Calculated properties

DFT (r2SCAN) run on am-In2O3, In atom (bonded to 4 O and 1 H; to 5 O without the defect; 1.86 Å from the defect) at interstitial H (charge -1; as H on metal; nearest metals In at 1.8 Å, In at 1.9 Å, In at 2.8 Å, In at 2.9 Å and In at 3.5 Å) (remark: such values missed their lab check, which had only other elements; a learned potential made the glass; usually not the lowest form at this charge) finished: quadrupole coupling constant C_Q of ¹¹⁵In = -202 MHz, quadrupole asymmetry parameter η = 0.71
LAK on r2SCAN geometries run on amorphous InGaZnO4, In atom (bonded to 5 O; 2.63 Å from the defect) at an O vacancy holding two H (charge 0; as one H on metal and a hydroxyl; the missing O was bonded to 3 In; nearest metals In at 2.0 Å, In at 2.1 Å, In at 2.3 Å, Zn at 3.0 Å and Zn at 3.2 Å) (remark: such values missed their lab check, which had only other elements; a learned potential made the glass; it may ionize in a larger cell; includes a lasting rearrangement of the glass; the sign means little, as η is near 1) finished: quadrupole coupling constant C_Q of ¹¹⁵In = -219 MHz
LAK on r2SCAN geometries run on amorphous indium gallium zinc oxide with an atomic ratio of In:Ga:Zn = 1:1:2, In atom (bonded to 5 O; 3.33 Å from the defect) at interstitial H (charge -1; as a hydroxyl; nearest metals In at 2.5 Å, In at 2.6 Å, Zn at 2.6 Å, Zn at 2.8 Å and In at 2.9 Å) (remark: such values missed their lab check, which had only other elements; a learned potential made the glass; metals trap two of the electrons, and in HSE06 such forms are almost never as stable as charge +1) finished: quadrupole coupling constant C_Q of ¹¹⁵In = -218 MHz
LAK on r2SCAN geometries run on amorphous indium gallium zinc oxide with an atomic ratio of In:Ga:Zn = 2:3:1, In atom (bonded to 6 O at 2.07 to 2.53 Å), sample 1, generated by quenching, no defect introduced (remark: such values missed their lab check, which had only other elements; a learned potential made the glass) finished: quadrupole coupling constant C_Q of ¹¹⁵In = -183 MHz
DFT (r2SCAN) run on amorphous indium gallium zinc oxide with an atomic ratio of In:Ga:Zn = 1:3:2, In atom (bonded to 5 O; 3.90 Å from the defect) at interstitial H (charge -1; as H on metal; nearest metals In at 1.7 Å, Zn at 1.9 Å, Ga at 2.3 Å, Ga at 2.9 Å and In at 3.3 Å) (remark: such values missed their lab check, which had only other elements; a learned potential made the glass; usually not the lowest form at this charge; the sign means little, as η is near 1) finished: quadrupole coupling constant C_Q of ¹¹⁵In = -195 MHz, quadrupole asymmetry parameter η = 0.92
HSE06 on r2SCAN geometries run on indium gallium oxide (amorphous, 2 In per 1 Ga), In atom (bonded to 4 O and 1 H; to 6 O without the defect; 1.83 Å from the defect) at interstitial H (charge -1; as H on metal; nearest metals Ga at 1.8 Å, In at 1.8 Å, In at 2.9 Å, Ga at 3.0 Å and Ga at 3.3 Å) (remark: such values missed their lab check, which had only other elements; a learned potential made the glass; usually not the lowest form at this charge) finished: quadrupole coupling constant C_Q of ¹¹⁵In = -203 MHz
HSE06 on r2SCAN geometries run on amorphous indium gallium zinc oxide with an atomic ratio of In:Ga:Zn = 1:2:1, In atom (bonded to 5 O; 3.91 Å from the defect) at an O vacancy (charge 0; the missing O was bonded to 3 Ga; nearest metals Ga at 1.6 Å, Ga at 1.8 Å, Ga at 2.4 Å, Zn at 2.7 Å and Ga at 3.5 Å) (remark: such values missed their lab check, which had only other elements; a learned potential made the glass) finished: quadrupole coupling constant C_Q of ¹¹⁵In = 122 MHz
HSE06 on r2SCAN geometries run on amorphous indium gallium zinc oxide with an atomic ratio of In:Ga:Zn = 5:1:3, In atom (neighbours O at 2.10, 2.23, 2.24, 2.30 and 2.35 Å; H at 1.85 Å; nearest metal In at 3.12 Å; 1.85 Å from the defect) at an O vacancy holding one H (charge +1; as H on metal; the missing O was bonded to 3 In and 1 Zn; nearest metals In at 2.0 Å, In at 2.4 Å, In at 2.5 Å, Zn at 2.9 Å and In at 3.4 Å) (remark: such values missed their lab check, which had only other elements; a learned potential made the glass; the structure isn't a minimum in HSE06) finished: quadrupole coupling constant C_Q of ¹¹⁵In = -278 MHz, quadrupole asymmetry parameter η = 0.34
HSE06 on r2SCAN geometries run on amorphous indium gallium zinc oxide with an atomic ratio of In:Ga:Zn = 3:1:1, In atom (neighbours O at 2.10, 2.14, 2.20 and 2.28 Å; H at 1.81 Å; nearest metal Zn at 2.92 Å; 1.81 Å from the defect) at interstitial H (charge -1; as H on metal; nearest metals In at 1.8 Å, Ga at 1.9 Å, In at 2.8 Å, In at 3.0 Å and In at 3.2 Å) (remark: such values missed their lab check, which had only other elements; a learned potential made the glass; usually not the lowest form at this charge) finished: quadrupole coupling constant C_Q of ¹¹⁵In = -334 MHz, quadrupole asymmetry parameter η = 0.30
LAK on r2SCAN geometries run on amorphous indium gallium zinc oxide with an atomic ratio of In:Ga:Zn = 10:1:1, In atom (bonded to 6 O at 2.11 to 2.23 Å), sample 3, generated by quenching, no defect introduced (remark: such values missed their lab check, which had only other elements; a learned potential made the glass) finished: quadrupole coupling constant C_Q of ¹¹⁵In = 146 MHz
LAK on r2SCAN geometries run on amorphous In-Ga-Zn oxide (In:Ga:Zn = 4:1:1), In atom (neighbours O at 2.17, 2.21, 2.24, 2.25 and 2.26 Å; H at 1.85 Å; nearest metal Ga at 3.20 Å; 1.85 Å from the defect) at an O vacancy holding one H (charge -1; as H on metal; the missing O was bonded to 4 In; nearest metals Ga at 1.7 Å, In at 1.7 Å, In at 1.8 Å, In at 3.2 Å and Zn at 3.6 Å) (remark: such values missed their lab check, which had only other elements; a learned potential made the glass; it may ionize in a larger cell; metals trap two of the electrons, and in HSE06 such forms are almost never as stable as charge +1) finished: quadrupole coupling constant C_Q of ¹¹⁵In = 166 MHz, quadrupole asymmetry parameter η = 0.75
DFT (r2SCAN) run on amorphous indium gallium zinc oxide with an atomic ratio of In:Ga:Zn = 2:1:1, In atom (bonded to 5 O; 2.75 Å from the defect) at interstitial H (charge +1; as a hydroxyl; nearest metals Zn at 2.4 Å, Ga at 2.5 Å, In at 2.6 Å, In at 2.7 Å and In at 2.7 Å) (remark: such values missed their lab check, which had only other elements; a learned potential made the glass) finished: quadrupole coupling constant C_Q of ¹¹⁵In = -230 MHz, quadrupole asymmetry parameter η = 0.37
LAK on r2SCAN geometries run on indium zinc oxide (amorphous, 5 In per 1 Zn), In atom (bonded to 6 O; 3.97 Å from the defect) at interstitial H (charge -1; as H on metal; nearest metals In at 1.9 Å, In at 2.0 Å, In at 2.7 Å, In at 2.9 Å and In at 3.4 Å) (remark: such values missed their lab check, which had only other elements; a learned potential made the glass; usually not the lowest form at this charge; includes a lasting rearrangement of the glass) finished: quadrupole coupling constant C_Q of ¹¹⁵In = -113 MHz
LAK on r2SCAN geometries run on amorphous In-Ga-Zn oxide (In:Ga:Zn = 3:1:2), In atom (bonded to 5 O; 2.89 Å from the defect) at interstitial H (charge -1; as a hydroxyl; nearest metals Ga at 2.4 Å, In at 2.6 Å, Zn at 2.7 Å, In at 2.7 Å and In at 2.9 Å) (remark: such values missed their lab check, which had only other elements; a learned potential made the glass; metals trap two of the electrons, and in HSE06 such forms are almost never as stable as charge +1; includes a lasting rearrangement of the glass) finished: quadrupole coupling constant C_Q of ¹¹⁵In = -205 MHz
DFT (r2SCAN) run on amorphous In-Ga oxide (In:Ga = 3:1), In atom (bonded to 6 O at 2.05 to 2.42 Å), defect-free, quenched sample 3 (remark: such values missed their lab check, which had only other elements; a learned potential made the glass) finished: quadrupole coupling constant C_Q of ¹¹⁵In = -359 MHz, quadrupole asymmetry parameter η = 0.77
HSE06 on r2SCAN geometries run on amorphous indium gallium zinc oxide with an atomic ratio of In:Ga:Zn = 4:2:3, In atom (bonded to 5 O; to 6 O without the defect; 2.77 Å from the defect) at an O vacancy holding two H (charge +2; as one H on metal and a hydroxyl; the missing O was bonded to 3 In and 1 Zn; nearest metals In at 2.0 Å, Zn at 2.1 Å, In at 2.3 Å, In at 2.7 Å and Ga at 3.1 Å) (remark: such values missed their lab check, which had only other elements; a learned potential made the glass) finished: quadrupole coupling constant C_Q of ¹¹⁵In = 228 MHz